Simulation summary

* bare WC(0001), ending in W, bis(ethylcyclopentadienyl)ruthenium adsorbed, 0.88 nm² cell: RPBE//r2SCAN+rVV10 (remark: not checked against measurements; crowded by its periodic images; the adsorbed molecule has a nearly broken bond) molecular ΔE_ads (negative for binding) 0.29 eV
* aqueous oxidation of the Si-H bond of Si(OSiH3)(SiH3)(OH)-H (a cluster model of silicon with oxygen) by peracetic acid, microsolvated by 3 additional H2O, c(etchant) = 1 mol/L, oxidation in multiple steps: ωB97M-V/C-PCM//B3LYP-D4 (remark: this method missed its lab check) Gibbs free energy of activation ΔG‡ at 25 °C for the greatest climb from the reactants or any previously reached minimum 101.0 kJ mol⁻¹, log10 of the reaction rate per bond in 1/s from the Eyring equation at 25 °C with 1 M etchant -4.9
* gaseous CoMe2, name: dimethylcobalt: B2GP-PLYP-D3(BJ)//ωB97X-D3(BJ) relative electronic energy of the doublet state (quartet = 0) 0.44 eV
* wurtzite GaN with Mg on 4.17% of the cation sites and Zr on 4.17% of the cation sites, stress-free, one quasi-random Ga44Mg2Zr2N48 cell: HSE06 hybrid DFT (remark: the same calculation in r2SCAN+rVV10 missed its lab check) ε_∞ perpendicular to c 5.15, ε_∞,∥ 5.31
* underdense amorphous InGaZnO4 of density 4.75 g/cm³, O atom (bonded to 2 Ga and 1 Zn at 1.82 to 1.95 Å), pristine, quenched model 2: r2SCAN meta-GGA (remark: such values missed their lab check; a learned potential made the glass) ¹⁷O NMR quadrupolar coupling parameter C_Q 5.32 MHz, EFG tensor asymmetry 0.54
* reaction Ir(acac)(CO)2(g) + 3 NH3(g) → Ir(s) + 3 HCN(g) + 4 CO(g) + 13/2 H2(g), acac: acetylacetonate: RPBE//rev-vdW-DF2 (remark: this method missed its lab check, putting depositions too far uphill) reaction energy (electronic) 10.10 eV, reaction free energy ΔG(T = 200 °C, p_i = 1 bar for each gas) 2.13 eV, reaction free energy ΔG(T = 300 °C, p_i = 1 bar for each gas) 0.83 eV, reaction free energy ΔG(T = 400 °C, p_i = 1 bar for each gas) -0.48 eV
* monoclinic HfO2 (P21/c, #14), arsenic-for-oxygen substitution (As(O)), charge state 0, total spin 1/2, O site with CN = 3 (avg. O–Hf 2.08 Å), point group ≈ C1: r2SCAN on HSE06 geometries (remark: this charge is never the stable one) spin population summed over all As atoms 0.56 electrons, spin population summed over all Hf atoms 0.11 electrons, spin population summed over all O atoms 0.33 electrons
* free pair of neutral zirconium and molybdenum atoms, spin treatment: unrestricted, state: lowest found: scalar-relativistic MP2 (remark: unlike r2SCAN's) 2M_S at R = 2 Å 0.00
* SrSnO3 perovskite, (001) epilayer with -2% biaxial strain, sp. gr. P21/m: HSE06 on r2SCAN+rVV10 geometries (remark: not checked against measurements) computed bandgap 3.86 eV
* solid Ru(C8H10O)(acac)2 (C8H10O has SMILES C1=CC2CC=CC(C1)O2), molecular crystal in the P-1 structure, primitive cell of 2 formula units: rev-vdW-DF2 calculated density 1.694 g/cm³
* splitting of CCHCHCHCH(C)O* into co-products CHCHCHC* and CCHO* on the (10-11) face of ruthenium: r2SCAN+rVV10//rev-vdW-DF2 (remark: not checked against measurements) reaction energy at infinite separation of the adsorbed species -1.12 eV
* a-HfO2/a-InGa3Zn2O8 stack, C on O's site with added H (charge +4; spin moment 1 μB; 1.0 Å into the amorphous InGa3Zn2O8 from the interface; nearest its centre are O at 1.2 Å, O at 1.9 Å and C at 2.0 Å) in a stack: PBEsol on HSE06 geometries (remark: atoms' shifts narrowly missed their lab check; one small model of the interface; includes a wider rearrangement of the stack; atoms move off their sites; a lower structure may be missing) defect-induced initial-state Ga 2p core-level shift for one atom 4.1 Å from the defect center 0.51 eV, defect-induced initial-state O 1s core-level shift for one atom 4.4 Å from the defect center 0.05 eV, defect-induced initial-state O 1s core-level shift for one atom 4.7 Å from the defect center 0.89 eV, defect-induced initial-state Zn 2p core-level shift for one atom 4.7 Å from the defect center 0.64 eV, defect-induced initial-state O 1s core-level shift for one atom 4.8 Å from the defect center 0.17 eV
* amorphous Al2O3 with 7.2 OH per nm², reaction C4H12NOSi* + H* → C4H13NOSi at a full inhibitor layer of bis(dimethylamino)dimethylsilane (bound by SiMe2(NMe2)2 + H* → SiC4H12N* + C2H7N; 1.8 per nm²), 1.11 nm² cell: transition-state theory on ωB97M-V//r2SCAN+rVV10 (remark: r2SCAN+rVV10 missed its lab check on layers' densities and losses; one patch of a glass that a learned potential made; the slab has a lower form) Arrhenius activation energy of the forward reaction at 250 °C 0.43 eV, log10(k_f/s⁻¹) at 250 °C 8.8, lg(k_rev/s⁻¹), T = 250 °C 11.9, Arrhenius activation energy of the gaseous product's desorption step, 250 °C 1.30 eV, decadic logarithm of the rate constant for release of the gaseous product from the surface in s⁻¹ at 250 °C 6.4
* monoclinic Ga2O3, iron-for-gallium substitution (Fe(Ga)), 4i site, CN = 6 (O), mean d = 2.00 Å: r2SCAN with HSE06 band edges (remark: less sure for a partly filled d or f shell; the host's gap may be too narrow; this method missed its lab check) trap level E_t − E_v (+1/0) 1.37 eV, trap depth E_c − E_t (+1/0) 2.83 eV, trap level E_t − E_v (0/-1) 4.00 eV, trap depth E_c − E_t (0/-1) 0.19 eV; vs experimental value: Ga2O3 (β, C2/m): defect level below the conduction band 0.8 eV (for Fe, deep acceptor, mainly on octahedral Ga(II) site), defect level below the conduction band 860 meV (for Fe, deep acceptor, temperature-dependent Hall effect)
* amorphous In-Zn mixed oxide with a molar In-to-Zn ratio of 1:2, 13 O atoms (those within 4 Å of the defect) at an O vacancy holding one H (charge -1; as H on metal; the missing O was bonded to 2 In and 2 Zn; nearest metals Zn at 1.9 Å, Zn at 2.0 Å, In at 2.2 Å, In at 2.4 Å and Zn at 3.3 Å): r2SCAN meta-GGA (remark: not checked against measurements; a learned potential made the glass; it may ionize in a larger cell; metals trap two of the electrons, and in HSE06 such forms are almost never as stable as charge +1; without the cell's charged background, about 0.2 eV higher per unit of positive charge) mean O 1s ΔBE (initial state, same atoms, defective minus defect-free) 0.07 eV
* wurtzite AlN with Zn on 25% of the cation sites and Hf on 25% of the cation sites, stress-free, one quasi-random Al24Zn12Hf12N48 cell: DFT (PBEsol) (remark: not checked against measurements) unit-cell parameter a 3.281 angstrom, lattice constant c 5.044 angstrom